Computed values

At the vdW-DF3-opt1 level, GaAl3PAs3 in Cm (remark: doubtful: it includes the strain energy of another functional's geometry) shows a heat of formation of -0.48 eV atom⁻¹.
At the DFT-LDA level, cubic LiZrRhPb in F4̄3m, #216 shows a heat of formation of -0.61 eV atom⁻¹.
Measurements on AgTlTe (Pnma) find a formation enthalpy of -63.6 kJ/mol, or -0.22 eV/atom (298 K, EMF). At the r2SCAN meta-GGA level, hexagonal AgTlTe in P6̄m2, #187 shows a heat of formation of -0.24 eV atom⁻¹.
At the DFT-LDA level, rhombohedral Ge₃Te₄ in R3̄m, #166 shows a heat of formation of -0.05 eV atom⁻¹.
According to MS2, tetragonal Na₂LiSbSe₄ in I4̄, #82 (remark: doubtful: it includes the strain energy of another functional's geometry) has a heat of formation of -0.80 eV atom⁻¹.
At the PET-OMat-S (machine-learned potential) level, trigonal Ga₂Al₄N₅P in P3m1, #156 shows a heat of formation of -0.89 eV atom⁻¹.
Experimentally, La2O3 (P-3m1) has a formation enthalpy of -1796 kJ/mol. According to HSE06 hybrid DFT, hexagonal La₂O₃ (remark: doubtful: it includes the strain energy of another functional's geometry) has a heat of formation of -3.59 eV atom⁻¹.
According to r2SCAN+SOC, monoclinic InCdBiBr₂Cl₄ in C2, #5 has a heat of formation of -1.08 eV atom⁻¹.